{"compound": "germanium migration via Si³⁺–Si³⁺–O in a-SiO2 with an O vacancy (entry 5, d(Si–Si) = 2.32 Å, ∠Si–O–Si = 148°)", "method": "PET-MAD (a learned potential)", "formation energy relative to the atom in crystalline Si [eV]": 3.16, "energy change in the hop [eV]": 0.853}
{"compound": "O-to-O hopping of As around Si⁴⁺ in model A of the Si(111)–SiO2 interface (site 7, Si–O–Si = 131° and 127°)", "method": "PET-MAD (a learned potential)", "formation energy relative to the atom in crystalline Si [eV]": 4.48, "energy change in the hop [eV]": 0.430}
{"compound": "rough Si(001)/SiO2 interface with Tl hopping via Si³⁺-O-Si³⁺ (site 21, θ(Si-O-Si) = 146°)", "method": "PET-MAD (a learned potential)", "formation energy relative to the atom in crystalline Si [eV]": -1.94, "migration barrier [eV]": 5.02}
{"compound": "single P atom hopping along the O-Si⁴⁺-O unit at site 20, with Si-O-Si bond angles of 137° and 133°, in model C of the SiO2/Si(110) interface", "method": "PET-MAD (a learned potential)", "formation energy relative to the atom in crystalline Si [eV]": 4.09, "energy change in the hop [eV]": 0.654}
{"compound": "Pb hopping along Si⁰-Si³⁺-O at a Si(001)/SiO2 interface, model A (entry 5: Si-Si 2.33 Å, Si-O-Si 131°) at +4.2% strain", "method": "PET-MAD (a learned potential)", "formation energy relative to the atom in crystalline Si [eV]": 2.14, "energy change in the hop [eV]": 0.932}
{"compound": "Si hopping along Si³⁺-C(for Si³⁺)-O at a Si(001)/SiO2 interface, model B (entry 1: Si-Si 2.26 Å, Si-O-Si 123°) at +4.0% strain", "method": "PET-MAD (a learned potential)", "formation energy relative to the atom in crystalline Si [eV]": -1.38, "energy change in the hop [eV]": 0.727}
{"compound": "(001) Si/SiO2 interface (model B) with boron diffusing along Si³⁺-Si³⁺-O (entry #2, Si-Si = 2.26 Å, Si-O-Si = 125°)", "method": "r2SCAN (CP2K, on a learned potential's structure)", "formation energy relative to the atom in crystalline Si [eV]": 4.74, "energy change in the hop [eV]": -2.97}
{"compound": "O-to-O jump of F across the P dopant replacing Si⁴⁺ in amorphous SiO2 model E (site 31, Si-O-Si bond angles of 120° and 120°)", "method": "PET-MAD (a learned potential)", "formation energy relative to the atom in crystalline Si [eV]": -0.724, "migration barrier [eV]": 1.44}
{"compound": "Si migration along the Si⁰–Si²⁺–O path at the Si(001)/SiO2 interface under +1.4% strain (model B, entry 46, Si–Si = 2.34 Å, ∠Si–O–Si = 150°)", "method": "PET-MAD (a learned potential)", "formation energy relative to the atom in crystalline Si [eV]": 4.40, "energy change in the hop [eV]": -0.858}
{"compound": "potassium diffusing along Si³⁺–O–Si⁴⁺ bridge 8 (bond angle 133°) in SiO2/Si(111) interface model A strained by -2.4%", "method": "r2SCAN (CP2K, relaxed, test path: True)", "formation energy relative to the atom in crystalline Si [eV]": -3.87, "migration barrier [eV]": 0.0892}
{"compound": "Na hopping along Si⁴⁺-O-Al(for Si⁴⁺) in amorphous SiO2, model B (across 2: Si-O-Si 117°)", "method": "PET-MAD (a learned potential)", "formation energy relative to the atom in crystalline Si [eV]": -5.71, "energy change in the hop [eV]": -0.00317}
{"compound": "Be hopping along O-Si⁴⁺-O at a Si(110)/SiO2 interface, model C (around 10: Si-O-Si 135° and 133°)", "method": "PET-MAD (a learned potential)", "formation energy relative to the atom in crystalline Si [eV]": 1.38, "migration barrier [eV]": 1.37}
{"compound": "Si hopping along S(for O)-Pb(for Si⁴⁺)-O at a rough Si(001)/SiO2 interface (around 13: Si-O-Si 132° and 121°)", "method": "PET-MAD (a learned potential)", "formation energy relative to the atom in crystalline Si [eV]": 2.06, "energy change in the hop [eV]": -1.51}
{"compound": "barium diffusing along Si³⁺–O–Si⁴⁺ bridge 22 (bond angle 141°) in SiO2/Si(111) interface model A strained by -2.4%", "method": "HSE06", "formation energy relative to the atom in crystalline Si [eV]": -4.47, "energy change in the hop [eV]": 0.877}
{"compound": "diffusion of mercury via the O–Si⁴⁺–O pathway around site 1 at the -1.5%-strained SiO2/Si(111) interface (model E, ∠Si–O–Si = 121° and 128°)", "method": "PET-MAD (a learned potential)", "formation energy relative to the atom in crystalline Si [eV]": -1.54, "migration barrier [eV]": 5.24}
{"compound": "gallium hopping along O-Si⁴⁺-O at the -3.5%-strained Si(110)/SiO2 interface (model A, around site 17, Si-O-Si bond angles of 135° and 117°)", "method": "PET-MAD (a learned potential)", "formation energy relative to the atom in crystalline Si [eV]": 4.77, "energy change in the hop [eV]": -1.49}